Formula	Space group	System	Theory	Remark	Result
non-crystalline SiOCN with 11 atom % H (represented by Si₄₀O₄₀N₁₈C₁₀H₁₄)	-	one triplet O2 molecule, at one cell's lowest site, centred 2.77 Å from the nearest atom of the undisturbed glass, closest contact O to H 2.52 Å	r2SCAN+rVV10	not checked against measurements; the glass is a bond-switching model; the search can miss sites where the gas takes an electron or reacts	energy of solution from the gas phase (negative if energetically favourable) -0.30 eV; zero-point energy (ZPE) contribution to the energy of solution 0.02 eV
NiAl	Pm-3m	interstitial B, most stable site, B next to 2 Ni and 4 Al, B taken from α-rhombohedral B	r2SCAN+rVV10 on rescaled r2SCAN geometries	not checked against measurements	solution energy without ZPE correction 2.97 eV
TiC	Fm-3m	interstitial zinc (Znᵢ)	r2SCAN	not checked against measurements; it pushes an atom of C off its site	dissolution energy of Zn, referenced to bulk Zn 6.06 eV
W₂C	P-31m	interstitial nickel (Niᵢ)	RPBE on r2SCAN geometries	not checked against measurements	dissolution energy of Ni, referenced to bulk Ni 2.45 eV
RuAl	Pm-3m	B trapped at a vacancy of Ru, B next to 7 Ru and 1 Al, one Al atom moved from its own site to a site of Ru, including the vacancy's formation, B taken from α-rhombohedral B, removed Ru referred to the pure element	RPBE on rescaled r2SCAN geometries	not checked against measurements	solution energy without ZPE correction 1.83 eV
TiSi₂	Fddd	V_Ti–C complex, C next to 4 Si, including the vacancy's formation, C taken from CH4 with release of H2, removed Ti referred to the pure element	PBEsol on rescaled r2SCAN geometries	not checked against measurements	solution energy without ZPE correction 6.88 eV; solution energy including r2SCAN zero-point energy 6.32 eV
interstitial Mo in OH-containing a-SiO₂ at one OH group per six Si	-	charge 0, mean over cells' lowest sites	DD-PBE0 on r2SCAN geometries	not checked against measurements; the glass is a bond-switching model; this method may prefer other sites	solution energy with a gas-phase Mo atom as reference -2.14 eV
interstitial Li in a-SiCN:H with 39 at.% H	-	charge 0, mean over cells' lowest sites	DD-PBE0 on r2SCAN geometries	not checked against measurements; the glass is a bond-switching model; charge or spin leaves the guest in some cells; the glass settled further in some cells	solution energy with a gas-phase Li atom as reference -1.18 eV
hydrogenated amorphous silicon carbonitride (a-SiCN:H, 39 at.% H, Si₃₆N₂₂C₂₈H₅₄ cell)	-	one Kr atom, at one cell's lowest site, centred 2.82 Å from the nearest atom of the undisturbed glass, closest contact Kr to H 2.85 Å	r2SCAN on r2SCAN+rVV10 geometries	not checked against measurements; the glass is a bond-switching model	energy of solution from the gas phase (negative if energetically favourable) -0.07 eV
an extra Sn atom in amorphous TiSi	-	relaxed from the largest voids, mean over sites	PBEsol on r2SCAN geometries	not checked against measurements; a learned potential made the glass	dissolution energy relative to bulk Sn 1.26 eV
compacted SiO₂ glass	-	one Kr atom, at one cell's lowest site, centred 2.73 Å from the nearest atom of the undisturbed glass, closest contact Kr to O 2.93 Å	rev-vdW-DF2 on r2SCAN+rVV10 geometries	not checked against measurements; the glass is a bond-switching model	energy of solution from the gas phase (negative if energetically favourable) 0.40 eV
CoSi	P2₁3	V_Si–F complex, F next to 6 Co and 3 Si, including the vacancy's formation, F taken from HF with release of H2, removed Si referred to the pure element	PBEsol on rescaled r2SCAN geometries	not checked against measurements	solution energy without ZPE correction 5.34 eV; solution energy including r2SCAN zero-point energy 5.26 eV
organosilicate glass (SiCOH) with 25% of its bridges as Si-CH₂-Si (Si₃₂C₁₆O₄₈H₃₂ model)	-	one N2 molecule, at one cell's lowest site, centred 2.8 Å from the nearest atom of the undisturbed glass, closest contact N to H 2.88 Å	rev-vdW-DF2 on r2SCAN+rVV10 geometries	not checked against measurements; the glass is a bond-switching model	energy of solution from the gas phase (negative if energetically favourable) -0.24 eV
porous organosilicate glass (SiCOH) with two methyl groups to three Si (modelled as Si27C18O45H54)	-	one HCl molecule, at one cell's lowest site, centred 3.01 Å from the nearest atom of the undisturbed glass, closest contact H to O 1.78 Å	rev-vdW-DF2 on r2SCAN+rVV10 geometries	not checked against measurements; the glass is a bond-switching model	energy of solution from the gas phase (negative if energetically favourable) -0.44 eV
Ni₂Si	Pnma	V_Si–H complex, H next to 5 Ni, including the vacancy's formation, H taken from H2 gas, removed Si referred to the pure element	PBEsol on rescaled r2SCAN geometries	not checked against measurements	solution energy without ZPE correction 2.02 eV; solution energy including r2SCAN zero-point energy 2.03 eV
amorphous silicon oxycarbide with 9% C and no H (modelled as Si42C10O64)	-	one triplet O2 molecule, at one cell's lowest site, centred 3.04 Å from the nearest atom of the undisturbed glass, closest contact O to O 3.04 Å	r2SCAN on r2SCAN+rVV10 geometries	not checked against measurements; the glass is a bond-switching model; the search can miss sites where the gas takes an electron or reacts	energy of solution from the gas phase (negative if energetically favourable) -0.10 eV